DFT results

Q: What does HSE06-D3//r²SCAN+rVV10 give for BF3 adsorbed on bare bixbyite In2O3(111) (coverage 0.56 per nm², intact) (remark: not checked against measurements)?
A: The adsorption energy, negative when adsorption is favourable is -2.03 eV.

Q: What does optB88-vdW//rev-vdW-DF2 give for F* on Si-terminated tetragonal WSi<sub>2</sub>(112) pre-covered with 16.9 F nm⁻² (in-plane cell area 1.24 nm²) (remark: the same calculation in rev-vdW-DF2 missed its lab check on clean surfaces; the surface itself rearranges; the layer rearranges into a lower form than its reference; the layer has a lower arrangement that the search missed; may include a further rebuilding of the surface)?
A: The surface binding energy of the adsorbate, E<sub>b</sub> (negative if bound) is -4.55 eV and the weakening of adsorption relative to the clean surface (positive if weaker) is 1.08 eV.

Q: What does optB88-vdW//rev-vdW-DF2 give for Si<sub>2</sub>H<sub>6</sub> on the Si-terminated RhSi(011) surface (MnP type, axes b < a < c) with a precoverage of 8.8 Cl per nm² (in-plane cell area 1.58 nm²) (remark: the same calculation in rev-vdW-DF2 missed its lab check on clean surfaces; an adsorbed state may be short-lived)?
A: The surface binding energy of the adsorbate, E<sub>b</sub> (negative if bound) is -0.43 eV.

Task: estimate the r²SCAN+rVV10//rev-vdW-DF2 result for Co(tmeda)Cl2 adsorbed on Si-terminated CoSi2(111) precovered with 2.7 N(CH3)2 per nm² (1.49 nm² cell, tmeda: tetramethylethylenediamine) (remark: the same calculation in rev-vdW-DF2 missed its lab check on clean surfaces; a bond is so stretched that an adsorbate may be little more than its pieces; includes a transfer of charge that depends on the cell, and is probably overstated).
Answer: surface binding energy of the adsorbate, E<sub>b</sub> (negative if bound) -1.62 eV

Q: What does RPBE-D3//r²SCAN+rVV10 give for NH<sub>2</sub> on clean Ge(111)-(2×2) with adatoms and rest atoms (non-dissociative adsorption, θ = 0.60 nm⁻²) (remark: the same calculation in r2SCAN+rVV10 missed its lab check; the gap nearly closes, so it's sensitive to the cell and method; at best metastable, as a reacted form is lower in r2SCAN+rVV10)?
A: The adsorption energy, negative when adsorption is favourable is -2.39 eV.

Q: What does rev-vdW-DF2 give for Al(CH<sub>3</sub>)<sub>3</sub> on RuAl(100), Al termination, precovered with 2.5 (EtCp) per nm² (in-plane cell area 1.61 nm²) (remark: this method missed its lab check on clean surfaces)?
A: The surface binding energy of the adsorbate, E<sub>b</sub> (negative if bound) is -0.69 eV.

Q: What does HSE06-D3//r²SCAN+rVV10 give for GaEt3 adsorbed on bare In0.5Ga0.5As(110) (coverage 0.69 per nm², intact) (remark: the same calculation in r2SCAN+rVV10 missed its lab check; the alloy is an ordered stand-in)?
A: The adsorption energy, negative when adsorption is favourable is -1.56 eV.

Q: What does HSE06-D3//r²SCAN+rVV10 give for PH3 adsorbed on fluorinated α-Al2O3(0001), with 5.1 terminal F and 5.1 bridging F per nm² (coverage 0.73 per nm², intact) (remark: not checked against measurements)?
A: The adsorption energy, negative when adsorption is favourable is -0.78 eV.

Task: estimate the r²SCAN+rVV10//rev-vdW-DF2 result for Al(CH<sub>3</sub>)<sub>2</sub>Cl adsorbed on (111)-oriented, Al/Sc-terminated Al<sub>3</sub>Sc after prior adsorption of 5.2 I atoms per nm² (in-plane cell area 1.16 nm²) (remark: the same calculation in rev-vdW-DF2 missed its lab check on clean surfaces; the layer rearranges into a higher form than its reference, and a lower one may exist).
Answer: surface binding energy of the adsorbate, E<sub>b</sub> (negative if bound) -0.97 eV

Q: What does r²SCAN+rVV10//rev-vdW-DF2 give for Al(N(CH3)2)3 adsorbed on Al/Cu-terminated θ-CuAl2(101) (remark: the same calculation in rev-vdW-DF2 missed its lab check)?
A: The surface binding energy of the adsorbate, E<sub>b</sub> (negative if bound) is -2.70 eV and the formation energy relative to Al(s), CH<sub>4</sub>(g), NH<sub>3</sub>(g) and H<sub>2</sub>(g) is 3.02 eV.

Task: estimate the HSE06-D3//r²SCAN+rVV10 result for ZnEt2 adsorbed on hydroxylated rutile SnO2(110), with 4.7 terminal OH and 4.7 bridging OH per nm² (non-dissociative adsorption, θ = 0.78 nm⁻²) (remark: not checked against measurements; the gap nearly closes, so it's sensitive to the cell and method; depends on the slab's thickness; at best metastable, as a reacted form is lower in r2SCAN+rVV10).
Answer: adsorption energy, negative when adsorption is favourable -0.71 eV

Task: estimate the HSE06-D3//r²SCAN+rVV10 result for acetic acid adsorbed on Si(100)-(2×1), with one Br on each dimer atom (coverage 0.85 per nm², intact) (remark: not checked against measurements).
Answer: adsorption energy, negative when adsorption is favourable -0.29 eV